Calculated properties

## double perovskite Cs₂AgAsCl₆ (Fm-3m, #225)
DFT-HSE06 results
theoretical least direct gap: 3.23 eV

## LaBiS₃ (Pnma, #62)
DFT-HSE06 results
theoretical least direct gap: 2.25 eV

## K₂Ti₆O₁₃ (C2/m, #12)
DFT-HSE06 results
theoretical least direct gap: 4.47 eV
density: 3.27 g/cm³
energy above competing phases: 27 meV/atom

## SnF2 (P42/mnm)
DFT-HSE06 results
theoretical least direct gap: 3.75 eV

## ZnSnN₂ (Pmc2₁, #26)
DFT-HSE06 results
theoretical least direct gap: 1.32 eV

## Na3HTe (Pm-3m)
DFT-HSE06 results
theoretical least direct gap: 3.80 eV

## CsRbO₂ (P6₃/mmc, #194)
DFT-r2SCAN results
theoretical least direct gap: 2.32 eV

## LiCaSb (Pnma, #62)
HSE06+D3 results
theoretical least direct gap: 0.97 eV
density: 4.14 g/cm³

## Cs2NaSbF6 (R3m)
DFT-HSE06 results
theoretical least direct gap: 4.78 eV

## CsRb₂LuF₆ (Fm-3m, #225)
DFT-HSE06 results
theoretical least direct gap: 7.13 eV

## K2Pd3O4 (R-3m)
DFT-PBEsol results
theoretical least direct gap: 1.28 eV

## AuAlCl₄ (P-42c, #112)
HSE06+D3 results
theoretical least direct gap: 3.79 eV
density: 3.81 g/cm³
energy above competing phases: 117 meV/atom

## LuWSe₂Br₃ (C2, #5)
DFT-HSE06 results
theoretical least direct gap: 1.86 eV

## Zr₃Pd₄As₄ (P-43m, #215)
DFT-HSE06 results
theoretical least direct gap: 1.18 eV

## HgV₂O₆ (C2/m, #12)
DFT-HSE06 results
theoretical least direct gap: 3.97 eV
theoretical band gap with spin-orbit coupling: 3.82 eV

## HfMo₂O₈ (P4/nnc, #126)
DFT-HSE06 results
theoretical least direct gap: 4.65 eV

## DyBi₂O₄Br (P4/mmm, #123)
DFT-HSE06 results
remark: 4f levels left out
theoretical least direct gap: 2.84 eV

## K₂GeO₃ (Cmc2₁, #36)
DFT-HSE06 results
theoretical least direct gap: 5.03 eV

## Sr(PF₆)F (P2₁/c, #14)
DFT-HSE06 results
theoretical least direct gap: 9.14 eV

## ZrO(CO3) (Amm2)
DFT-HSE06 results
theoretical least direct gap: 4.87 eV

## NaCa₄(BO₃)₃ (P1, #1)
DFT-HSE06 results
theoretical least direct gap: 6.46 eV

## NaHgVO₄ (Cmcm, #63)
DFT-HSE06 results
theoretical least direct gap: 3.88 eV

## Pb2Sc2O5 (Pbam)
DFT-HSE06 results
theoretical least direct gap: 2.55 eV

## PbGeO3 (P4mm)
DFT-HSE06 results
theoretical least direct gap: 3.46 eV
density: 8.41 g/cm³
experiment: PbGeO3 (phase not stated): density = 6.54 g/cm³ (single crystal)

## SnGeF₄ (P2₁, #4)
DFT-HSE06 results
theoretical least direct gap: 5.20 eV

## TlNbOF₄ (Pmna, #53)
DFT-HSE06 results
theoretical least direct gap: 4.40 eV
theoretical band gap with spin-orbit coupling: 4.06 eV

## NaGeP (R3m, #160)
DFT-HSE06 results
theoretical least direct gap: 2.23 eV

## IOCl (P21)
r2SCAN+rVV10 results
theoretical least direct gap: 1.61 eV

## KBa₂NH₂ (P-3m1, #164)
DFT-HSE06 results
theoretical least direct gap: 2.19 eV

## Sr-åkermanite (Sr₂MgSi₂O₇) (P-42₁m, #113)
DFT-r2SCAN results
theoretical least direct gap: 5.55 eV

## rhombohedral perovskite HgTiO₃ (R-3c, #167)
DFT-HSE06 results
theoretical least direct gap: 2.79 eV
theoretical band gap with spin-orbit coupling: 2.73 eV

## Hg₂GaTe₃I (P1, #1)
r2SCAN+rVV10 results
theoretical least direct gap: 1.30 eV